According to a learned potential, which relaxed it where DFT didn't, tetragonal Mn<sub>2</sub>ZnN<sub>2</sub> (I4/mmm) has a MLIP-optimized volume of 16.52 A^3/atom, an energy of formation from structural optimisation using only a machine-learning force field of -0.096 eV/atom and an energy above the convex hull after relaxation with a machine-learned potential alone of 187 meV/atom. At the the learned potential PET-MAD, at its own relaxed structure and not DFT's level, monoclinic NaHP<sub>2</sub>O<sub>6</sub> (C2/c) shows a MLIP-optimized volume of 13.09 A^3/atom, an energy of formation from structural optimisation using only a machine-learning force field of -2.115 eV/atom and an energy above the convex hull after relaxation with a machine-learned potential alone of 30 meV/atom. At the the learned potential PET-OMATPES, at its own relaxed structure and not DFT's level, monoclinic EuB<sub>4</sub>O<sub>7</sub> (europium(II) tetraborate) (Cm) shows a MLIP-optimized volume of 8.84 A^3/atom, an energy of formation from structural optimisation using only a machine-learning force field of -2.654 eV/atom and an energy above the convex hull after relaxation with a machine-learned potential alone of 141 meV/atom. At the the learned potential PET-MAD, at its own relaxed structure and not DFT's level, orthorhombic Cu<sub>5</sub>Pb<sub>2</sub>O<sub>8</sub> (Imm2) shows a MLIP-optimized volume of 13.67 A^3/atom, an energy of formation from structural optimisation using only a machine-learning force field of -0.783 eV/atom and an energy above the convex hull after relaxation with a machine-learned potential alone of 70 meV/atom. According to a learned potential, which relaxed it where DFT didn't, hexagonal Zn<sub>9</sub>Co<sub>2</sub>K (P6/mmm) has a MLIP-optimized volume of 17.73 A^3/atom, an energy of formation from structural optimisation using only a machine-learning force field of 0.087 eV/atom and an energy above the convex hull after relaxation with a machine-learned potential alone of 176 meV/atom. According to the learned potential PET-MAD, at its own relaxed structure and not DFT's, rhombohedral SnIr<sub>3</sub>BaS<sub>2</sub> (R-3m) has a MLIP-optimized volume of 22.26 A^3/atom, an energy of formation from structural optimisation using only a machine-learning force field of -0.685 eV/atom and an energy above the convex hull after relaxation with a machine-learned potential alone of 228 meV/atom. According to the learned potential PET-MAD, at its own relaxed structure and not DFT's, Li3Cu6As (P31m) has a MLIP-optimized volume of 14.44 A^3/atom, an energy of formation from structural optimisation using only a machine-learning force field of -0.117 eV/atom and an energy above the convex hull after relaxation with a machine-learned potential alone of 213 meV/atom.